At the r2SCAN+rVV10 level, HfTiMnRh (P4mm) shows a DOS within ~0.2 eV of EF of 0.222 states/eV per atom and a Fermi-surface average of vF of 3.981 10⁵ m/s.

At the r2SCAN level, Ta3NbW4 (I4mm) shows a mass density of 16.86 g/cm^3, an average nearest-neighbor distance ⟨dNN⟩ of 2.772 Å, an a of 4.542 Å, a c lattice constant of 13.10 Å, a mean nearest-neighbour (NN) distance of niobium for a coordination number of 14 of 3.000 Å and a mean nearest-neighbour (NN) distance of tantalum for a coordination number of 14 of 2.999 Å.

According to r2SCAN, the P_{S} defect (next to 2 Mo and 1 Ta) in a sheet of TaMoS2Se2 (on 1 of 12 sublattice sites) (remark: doubtful) has a work function φ of 5.74 eV.

At the r2SCAN-L level, the neutral Al_{As} defect in Ti6AlAs2 (P31m) (supercell of 27 atoms) shows a DOS within ~0.4 eV of EF of 0.770 states/eV per atom.